First-principles data

Calculations on LaAlSe2 (space group Pm, monoclinic) with BEEF-vdW yield a mean atomic volume of 25.4 Å3/atom. Calculations on Sn2HfSiS2Se6 (space group Cm) with rev-vdW-DF2 (remark: doubtful: it includes the strain energy of another functional's geometry) yield a ΔHf of -0.58 eV atom⁻¹.